With HSE, we obtain for a chromium substitutional on aluminum (Cr_Al) in AlSb in No. 216 (remark: this method missed its lab check on levels) a zero-phonon energy for electron capture at a centre of charge 0 of 1.21 eV, a structural relaxation energy after a defect of charge 0 captures an electron of 0.15 eV, an average phonon energy for electron capture in charge state 0 of 28 meV, a lower limit of the Huang-Rhys parameter for electron capture at q = 0 of 5.2, a classical energy barrier to non-radiative electron capture by the defect in charge state 0 of 1.92 eV and a photoluminescence peak energy for radiative recombination of a conduction-band electron with the defect in charge state 0 of 1.06 eV.
With transition-state theory on rev-vdW-DF2//r2SCAN+rVV10, we obtain for RuO4 adsorbed on a full inhibitor layer of trichloro(propyl)silane (bound by Si(nPr)Cl3 → SiC3H7Cl2* + Cl*; 2.0 per nm²), less one molecule per cell, on bare Cu(111) surface (1.48 nm² surface unit cell, gas-phase pressure of 10 Pa) (remark: not checked against measurements; with estimated vibrations) a common logarithm of the fraction of sites occupied by the intact molecule at equilibrium at 250 °C, disregarding reactions of 0.0.
Calculations on the surface reaction CH3NH2_ads → CH3_ads + NH2_ads at the Co/Si-terminated (100) surface of CoSi with r2SCAN+rVV10//rev-vdW-DF2 (remark: the same calculation in rev-vdW-DF2 missed its lab check; only an estimate, as no saddle converged; the slab's lower magnetic state isn't used) yield an Ea from the adsorbed reactant of 1.83 eV and an ETS relative to the gas-phase reactant of 0.22 eV.
Calculations on the reaction Si2* → 2 Si* on Si-terminated PtSi(011) (axes b < a < c) with harmonic transition-state theory on r2SCAN+rVV10//rev-vdW-DF2 (remark: the same calculation in rev-vdW-DF2 missed its lab check on barriers) yield a log₁₀ of the forward rate constant kf (s⁻¹) at 200 °C of 6.9, a log₁₀ of the forward rate constant kf (s⁻¹) at 300 °C of 7.9, a log₁₀ of the forward rate constant kf (s⁻¹) at 400 °C of 8.7 and a log10 of the reverse rate constant in s⁻¹ at 300 °C, per site at unit coverages of 8.6.
Calculations on a C atom (bonded to 2 H, O and C) of intact adsorbed SiMe3(OEt) on dried a-SiO2 slab with a free OH coverage of 1.4 nm⁻² and strained Si exposed at the surface (surface coverage 0.69 nm⁻²) with r2SCAN on r2SCAN+rVV10 geometries (remark: one small patch, and a learned potential made the glass; the surface is metastable, as it has a lower form) yield an initial-state Bader charge of C (no core hole) of 0.36 e, a QTAIM charge of C in the presence of the core hole, including the hole's charge of -0.63 e and an adsorbate's uptake of Bader electrons in response to core ionisation (overstates the charge transfer) of 0.10.
With ωB97M-V//ωB97X-D3(BJ), we obtain for the ionizing electron–AlF3(C2H4) collision producing AlF3 + C2H4⁺ + 2e in the gas phase (remark: not checked against measurements) a minimum energy thermochemically required for the reaction at 0 K of 10.95 eV.
Calculations on substitutional phosphorus (P_C) in C in No. 227 with r²SCAN (remark: this charge state isn't settled) yield a r_min(P–C), charge state q = 0 of 1.67 Å and a P dopant offset from the lattice site at q = 0 of 0.01 Å.
Calculations on an aluminum substitutional on zirconium (Al_Zr) in ordered Hf0.5Zr0.5O2 in No. 7 (polar orthorhombic phase, Hf and Zr in alternate (001) planes, charge 0, spin 1/2, about C1 symmetry, nucleus: Zr with 7 O at 2.00 to 2.47 Å, 2.47 Å from the atom with the most spin) with HSE (remark: a lower, rearranged state exists; the isotropic part is numerically unsure by about 3 MHz; the isotropic part lacks core polarization) yield an a_iso(⁹¹Zr) of 5.53 MHz.
With GGA-PBEsol, we obtain for orthorhombic Pca2_1 ZrO2 with Y and Ge on 6.25% and 3.12% of the cation sites and compensating V_O on 1.56% of the O sites (at zero stress, single quasirandom Zr29Y2GeO63 supercell without domain walls, tensor axes: 1 long axis, 3 along P (P = 0 in fluorite)) (remark: not checked against measurements) a C11 of 311 GPa, a C22 of 364 GPa, a C33 of 362 GPa, a C23 of 124 GPa, a C13 of 103 GPa and a C12 of 131 GPa.
Calculations on interstitial Cl in CuAl2 in I4/mcm (under 1 bar each of HCl and H2, if no compound forms) with r²SCAN (remark: not checked against measurements) yield a log10 of the equilibrium concentration of dissolved Cl in atoms per host atom at 100 °C of -34.8, a log10 of the equilibrium concentration of dissolved Cl in atoms per host atom at 400 °C of -21.7 and a log10 of the equilibrium concentration of dissolved Cl in atoms per host atom at 800 °C of -15.5.
With r2SCAN-D4//ωB97X-D3(BJ), we obtain for ion-pair production in the gas phase (e + CHFCl → CHCl⁺ + F⁻ + e) (remark: not checked against measurements) a minimum energy thermochemically required for the reaction at 0 K of 10.78 eV.
Calculations on the transition state of the gas-phase oxidative addition Pt(CH3)2 + H2O → PtH(CH3)2(OH) (singlet path) with ωB97X-D3(BJ) yield a length of the breaking O–H bond of 1.61 Å, a MBO(O–H) for the breaking bond of 0.22, an incipient Pt–O bond distance of 2.08 Å, a Mayer's bond order for the nascent platinum-oxygen bond of 0.55, an incipient Pt–H bond distance of 1.54 Å and a Mayer's bond order for the nascent platinum-hydrogen bond of 0.79.
With r²SCAN, we obtain for a Ga atom (bonded to 5 O; 3.27 Å from the defect) at interstitial H (charge -1; as H on metal; nearest metals Zn at 1.7 Å, Zn at 1.7 Å, In at 2.6 Å, Ga at 3.3 Å and Zn at 3.3 Å) in a-InGaZnO4 (remark: such values missed their lab check; a learned potential made the glass; usually not the lowest form at this charge) a ⁷¹Ga NMR quadrupolar coupling parameter C_Q of 13.4 MHz and an EFG tensor asymmetry of 0.42.
Calculations on atomic O adsorbed on Ru(0001) precovered with 1.3 (Cp) per nm² (1.59 nm² cell) with rev-vdW-DF2 (remark: this method missed its lab check on clean surfaces; the clean surface's cell may differ in width) yield a ΔE_ads relative to the clean surface (positive = weaker adsorption) of 0.02 eV.
With PBE0-D3(BJ)//ωB97X-D3(BJ), we obtain for the reaction AlF2I(g) → AlFI(g) + F(g) (remark: not checked against measurements) a dissociation energy at 0 K of 6.27 eV.
With detailed balance with unit sticking on rev-vdW-DF2, we obtain for PF3 on Mo/N-terminated β-Mo2N(001) (remark: this method missed its lab check on binding energies; some starts fell apart, so it may be short-lived) a log10 of the thermal desorption rate constant k_des in s⁻¹ at 200 °C of 1.4, a log10 of the thermal desorption rate constant k_des in s⁻¹ at 300 °C of 4.0 and a log10 of the thermal desorption rate constant k_des in s⁻¹ at 400 °C of 5.8.
Calculations on the elementary step CHOH* → CH* + OH* over the Si termination of C49-TiSi2(021) indexed with a < c < b with harmonic transition-state theory on rev-vdW-DF2 (remark: this method missed its lab check on barriers) yield a log₁₀ of the forward rate constant kf (s⁻¹) at 200 °C of 6.4, a log₁₀ of the forward rate constant kf (s⁻¹) at 300 °C of 7.6, a log₁₀ of the forward rate constant kf (s⁻¹) at 400 °C of 8.4 and a log10 of the reverse rate constant in s⁻¹ at 300 °C, per site at unit coverages of -12.0.
Calculations on the gas-phase dissociative ionization e⁻ + WO2I → WOI + O⁺ + 2 e⁻ with B2GP-PLYP-D3(BJ)//ωB97X-D3(BJ) (remark: not checked against measurements) yield a minimum energy thermochemically required for the reaction at 0 K of 20.98 eV.
Calculations on the Se + Bi system (two neutral atoms in free space) (energetically lowest electronic state obtained) with scalar-relativistic r2SCAN yield an energy separation of the two lowest-lying electronic configurations found at an internuclear distance of 0.9 Å of 0.84 eV.
With ωB97M-V/C-PCM//B3LYP-D4, we obtain for Si–O bond cleavage in Si(OH)F2-OSiH3 (a cluster model of SiO2) by H2O2 in aqueous solution with the reagent's O–O bond left intact (3 additional explicit water molecules, 1 M etchant, associative mechanism) (remark: this method missed its lab check) a ΔG‡(25 °C, largest rise from reactants or any earlier minimum) of 69.8 kJ mol⁻¹ and a log10 of the Eyring rate constant per bond (s⁻¹) at 25 °C and 1 M etchant of 0.6.
Calculations on the reaction [C5H7O2]* + Ru(EtCp)(NC4H4) → EtCp* + [C5H7O2]Ru(NC4H4) (Ru(EtCp)(NC4H4) = (ethylcyclopentadienyl)(pyrrolyl)ruthenium) at a full inhibitor layer of acetylacetone (enol) (bound by Hacac + NH2* → C5H7O2* + NH3; 3.4 per nm²) on amorphous Si3N4 with 4.3 NH2 and 4.3 NH per 100 Å² of surface (1.16 nm² surface unit cell, gas-phase pressure of 10 Pa) with transition-state theory on optB88-vdW//r2SCAN+rVV10 (remark: not checked against measurements; from a constrained structure, not a true saddle; its edge-sharing tetrahedra may be unusually reactive; one patch of a glass that a learned potential made; the final products' energy is unknown; the slab has a lower form; with estimated vibrations) yield a log10 of the net rate per site in s⁻¹ at 150 °C, ignoring competing reactions of -77.6, a log10 of the net rate per site in s⁻¹ at 250 °C, ignoring competing reactions of -63.1 and a log10 of the net rate per site in s⁻¹ at 350 °C, ignoring competing reactions of -53.3.
Calculations on diffusion of the pair of substitutional Al and a vacancy on Ti sites along the Σ3 (112)[1-10] symmetric tilt grain boundary in rock-salt TiN with RPBE (remark: not checked against measurements) yield a defect segregation energy, E_seg, from the TiN bulk to the boundary (negative for attraction) of -0.45 eV.
Calculations on gaseous FeF2(CO)3⁻ (doublet, anion of: tricarbonyldifluoroiron) with ωB97X-D3(BJ) (remark: a ground state's spin is unsure) yield a net atomic charge of iron in the Hirshfeld scheme of 0.01 e, a Hirshfeld charge on each F atom of -0.40 e, a lowest net charge of one carbonyl ligand from Hirshfeld population analysis of -0.09 e, a highest q_Hirshfeld among the carbonyl ligands of -0.03 e, a Hirshfeld atomic spin population of iron of 1.00 and a spin population (Hirshfeld) of each fluorine atom of 0.02.
Calculations on the Σ15 (5-12)[11-2] symmetric tilt grain boundary in fluorite NiSi2 with PBEsol + Landauer transport (remark: the same calculation in r2SCAN missed its lab check on pure metals' clean boundaries) yield an area-normalized resistance of 2.97 fΩ m², a mean reflection coefficient for electrons of 63.0 % and a Landauer G/A of 0.2126 ×10¹⁵ S/m².
Calculations on Mg(EtCp)2 adsorbed on hydroxylated α-Al2O3(0001), with 15.3 bridging OH per nm² (adsorbed as the whole molecule, 0.73 per square nanometre) with r2SCAN+rVV10 (remark: partly dissociated, with a bond stretched by over 18%) yield a q_ads (Bader, net) of 0.15 e and an E_vac(after adsorption) − E_vac(before adsorption) of 1.81 eV.
Calculations on bilayer HfSe2 at 0° twist with the stacking sequence AbC AbC (anion positions in capital letters, lowest atomic plane first) with r2SCAN+rVV10 (remark: not checked against measurements) yield an energy of the valence band top at the Gamma point measured from the vacuum level above of -5.879 eV, a fraction of the VBM state localized on layer 1 from the bottom of 50 %, a fraction of the VBM state localized on layer 2 from the bottom of 50 %, an E_CBM at M w.r.t. the vacuum above the top surface of -5.015 eV, a layer-projected weight of the conduction band minimum (CBM) on layer 1 from the bottom of 50 % and a layer-projected weight of the conduction band minimum (CBM) on layer 2 from the bottom of 50 %.
Calculations on the gas-phase dissociative ionization e⁻ + YMeCl2 → YMeCl⁺ + Cl + 2 e⁻ with ωB97M-V//ωB97X-D3(BJ) (remark: not checked against measurements) yield a minimum energy thermochemically required for the reaction at 0 K of 11.52 eV.
Calculations on polar orthorhombic (Pca21) HfO2 with Lu on 12.5% of the cation sites and Ta on 12.5% of the cation sites (stress-free, one quasi-random Hf24Lu4Ta4O64 cell, uniform polarization reversal with the polar and spacer layers swapping roles) with HSE06 on r2SCAN+rVV10 geometries (remark: another path to the same state is lower) yield a computed bandgap energy (at the transition state) of 5.74 eV.
Calculations on 6R-CaSi2 with PBEsol + Boltzmann transport (remark: the same calculation in r2SCAN missed its lab check) yield an EMFP at 295 K, ∥ a (ρλ product / phonon-limited resistivity) of 14.7 nm, a λc at 295 K, electron mean free path from (ρλ)_c/ρph,c of 22.8 nm, a current-weighted electron mean free path along the a axis at 295 K of 15.6 nm and a current-weighted electron MFP along c at 295 K of 25.5 nm.
With PBE0-D3(BJ), we obtain for gaseous Al(N(CH3)2)(CH3)2 a μ of 0.16 D, a HOMO energy (E_HOMO) of -6.14 eV, a computed E_LUMO − E_HOMO of 5.76 eV, a zero-point energy (ZPE) of 402.3 kJ mol⁻¹ and a standard molar entropy at 298 K of 404 J/(mol K).
With HSE, we obtain for a sodium substitutional on zinc (Na_Zn) in zinc-blende ZnSe in No. 216 (μi = μi(pure element) for every species) (remark: not checked against measurements) a ΔHf (EF = E_VBM + Eg/2) of 0.63 eV, a thermodynamically stable charge state at EF = E_VBM + Eg/2 of -1 e, a formation energy (charge 0, Fermi level at VBM) of 1.53 eV and a formation energy (charge -1, Fermi level at VBM) of 1.84 eV.
With LC-ωPBE-D3(BJ)/SMD//B3LYP-D4, we obtain for the aqueous cleavage of the Si-N bond of Si(NH2)2(OH)-NHSiH3 (a cluster model of silicon nitride) by HO2⁻ (keeping its O-O bond) (3 additional explicit water molecules, 1 M etchant, associative mechanism) (remark: this method missed its lab check) a free energy of the pre-reaction complex with respect to the isolated reactants at 25 °C of 0.0 kJ mol⁻¹, a Gibbs free energy of the first transition state (Si-O bond formation) relative to the separated reactants at 25 °C of 46.5 kJ mol⁻¹, a ΔG of the first intermediate (adduct) vs. separated reactants at 25 °C of -1.4 kJ mol⁻¹, a ΔG(IM2) relative to isolated reactants (adduct, T = 25 °C) of 30.0 kJ mol⁻¹, a ΔG(TS3, Si–N cleavage) vs. separated reactants at 25 °C of 48.2 kJ mol⁻¹ and a Gibbs free energy of the product complex relative to the separated reactants at 25 °C of -4.9 kJ mol⁻¹.